First-principles data

Crystal	Symmetry	Case	measured	Method	Remark	Result
rhombohedral Sc7WN9	#146	-	-	LDA	-	mass per unit volume 5.49 g/cm3; signed distance to the hull of all other phases (positive above) 70 meV per atom
La2SmO3I3	Cmme	-	-	r2SCAN	-	mass per unit volume 5.85 g/cm3; signed distance to the hull of all other phases (positive above) 4 meV per atom
tetragonal magnesium aluminum oxide (MgAl2O4)	#141	(110)-oriented surface	MgAl2O4 (spinel, Fd-3m): mean surface energy 1.8 J/m² (surface enthalpy, derived indirectly, oxide melt solution calorimetry)	r2SCAN	may be polar	E_surf 1.40 J/m²
tetragonal Li5TlO4	#137	-	-	r2SCAN	-	B_0 85 GPa
cubic Zr3Al3N	#227	-	-	r2SCAN	-	magnetization M 0.00 Bohr magnetons per atom
tetragonal Pb2Sn5O14	#136	-	-	r2SCAN	-	formation enthalpy -1.59 eV/atom
orthorhombic Ag2ZnSiSe4	#23	-	-	HSE06	-	calculated band gap E_g 1.60 eV
orthorhombic Hf2N2Te	#71	elements: metals	-	r2SCAN	-	lowest formation energy of an A_B + B_A antisite defect pair 10.17 eV
rhombohedral Cu3VTe3Se	#160	-	-	HSE06	-	calculated band gap E_g 1.10 eV
monoclinic Al17P18H3	#8	-	-	r2SCAN	-	elastic shear modulus 46 GPa; tensile modulus 116 GPa
orthorhombic ZrRhSb	#62	-	-	r2SCAN	-	B_0 153 GPa
Ti21W2O48	P2/m	-	-	r2SCAN+U	-	V/N 10.7 Å^3/atom
Be8B2Cl5F17	Pm	-	-	r2SCAN+rVV10	-	self-trapping energy E_ST of a hole 0.56 eV; depth of the hole polaron level 1.92 eV
orthorhombic MgZnAlO2(BO3)	#55	-	-	PBEsol	-	V/N 9.1 Å^3/atom
monoclinic PrIr3B	#8	-	-	PBEsol	-	elastic shear modulus 96 GPa; tensile modulus 253 GPa
tetragonal AgAl5S8	#111	-	-	r2SCAN+rVV10	-	V/N 21.3 Å^3/atom
cubic NiZnAs	#216	point defect H_i	-	r2SCAN	-	single-atom hydrogen binding energy in the host -0.85 eV; lattice volume expansion due to a single hydrogen interstitial 4.1 Å3; H-induced change in net cell magnetic moment (one atom added) 0.00 μ_B
BaCO3	R-3c	-	BaCO3 (Pnma): formation enthalpy -1213 kJ/mol (298 K)	r2SCAN+rVV10	-	formation enthalpy -2.40 eV/atom
monoclinic RbK3Cu12Se8	#6	-	-	DD-r2SCANH with spin-orbit coupling	-	calculated band gap E_g 1.10 eV
monoclinic La3GaHf5Se3S10	#12	-	-	PBEsol	-	mass per unit volume 6.60 g/cm3; signed distance to the hull of all other phases (positive above) 31 meV per atom; DOS(E_F) 0.26 per eV per atom
hexagonal LiVO2 (0001) surface	#194	-	-	r2SCAN	may be polar	E_surf 2.72 J/m²
orthorhombic WMoTeSe3	#31	-	-	HSE06	-	calculated band gap E_g 1.07 eV
triclinic ordered Sn0.1Si0.9	#2	-	-	r2SCAN+rVV10	-	formation enthalpy 0.05 eV/atom
SrV5As4O17	P4	-	-	r2SCAN+U	the magnetic order is undecided	site magnetic moment (max.) 0.70 μ_B; J_s 0.03 T; lowest energy among non-FM spin configurations, referenced to FM -7.8 meV per magnetic atom
hexagonal V3B8	#191	-	-	PBEsol	-	formation enthalpy -0.59 eV/atom
MgScInS4	P2/c	(11-2) surface	-	r2SCAN+rVV10	-	E_surf 0.77 J/m²
rhombohedral Ni15Zn12Al2As2	#166	-	-	r2SCAN	the magnetic order is undecided	magnetization M 0.05 Bohr magnetons per atom
trigonal KSc12Hf6C8N7Cl6	#157	-	-	r2SCAN	-	B_0 86 GPa
orthorhombic HfTa2Co2CuInSn2	#44	-	-	r2SCAN	-	magnetization M 0.00 Bohr magnetons per atom
rhombohedral Eu2Pd6Si	#166	-	-	r2SCAN	-	V/N 18.1 Å^3/atom
Rb2HfO2(O2)	C2/c	-	-	an optimally tuned hybrid with spin-orbit coupling	-	calculated band gap E_g 7.38 eV
rhombohedral Ca3SnO (20-25) surface	#166	-	-	r2SCAN	may be polar	E_surf 1.02 J/m²